First-principles data

Formula, Symmetry, Theory, Remark, Result
tetragonal NaGaPbO₄, #82, MS0, -, hole effective mass mh* harmonically averaged over directions 1.220 m_e
trigonal AuAgF₆, #149, r2SCAN, doubtful, hole effective mass mh* harmonically averaged over directions 1.272 m_e
orthorhombic RbAgH₂Cl₄, #23, PBEsol, doubtful, hole effective mass mh* harmonically averaged over directions 3.158 m_e
monoclinic ordered Al₁.₅Ga₀.₅Se₃, #8, r2SCAN, -, "hole effective mass mh* harmonically averaged over directions 0.574 m_e; highest Γ-point phonon frequency of the simulation cell 447.1 cm-1; E_mix (ref. Ga₂Se₃ and Al₂Se₃, both I41md) 1.479 meV atom⁻¹"